| Formula | Space group | Case | Functional | Remark | Result |
|---|---|---|---|---|---|
| Al2O3 | C2/m | Hf migration by the interstitial mechanism, θ-phase, charge +2 | r²SCAN | r2SCAN's barrier changed by +0.30 eV from the smaller supercell to the larger, so it may not be converged in the cell's size | [0 1 0] migration barrier 2.64 eV; upper bound to the energy barrier for migration in three dimensions 2.71 eV |
| calcium fluoride (CaF2) | Fm-3m | Mg–vacancy pair moving on the Ca sublattice, fluorite-type, charge state -2 | HSE | - | 3D migration barrier 1.65 eV; max. E_TS over solute jumps 1.24 eV |